First-principles data

We ran r2SCAN+rVV10 on (cyclopentadienyl)tris(dimethylamido)hafnium adsorbed on a full inhibitor layer of C6H6 (bound by C6H6 → C6H5* + ½ H2; 2.7 per nm²), less one molecule per cell, on bare W(110) surface (1.48 nm² cell) and found that its shortest carbon–tungsten distance, from the molecule to the surface is 2.15 Å, its Hf height of the precursor above the pristine layer's top heavy atom is 1.8 Å and its net Bader charge on the adsorbed molecule is -1.11 e.